Simulation summary

| Compound | Symmetry | Method | Remark | Highest zone-center phonon [cm⁻¹] |
|---|---|---|---|---|
| Ba2SnTeS5 | Cmc21, #36 | r²SCAN+rVV10 | has imaginary modes; without LO-TO splitting | 330 |
| YAsOSe2 | P4/nmm, #129 | r²SCAN+rVV10 | has imaginary modes; without LO-TO splitting | 546 |
| BaPd2P2 | P4/mmm, #123 | r2SCAN meta-GGA | without LO-TO splitting | 351 |
| NaV2O4 | Pmmn, #59 | r²SCAN+U | has imaginary modes; without LO-TO splitting | 699 |
| MnFeOTe | P21/m, #11 | r2SCAN meta-GGA | without LO-TO splitting | 544 |
| CsLaZnTe3 | Cmcm, #63 | r²SCAN+rVV10 | without LO-TO splitting | 185 |
| Ba2SrSb2 | P-3m1, #164 | r²SCAN+rVV10 | without LO-TO splitting | 122 |
| Ag2BiAlS4 | Pmn21, #31 | r2SCAN meta-GGA | without LO-TO splitting | 458 |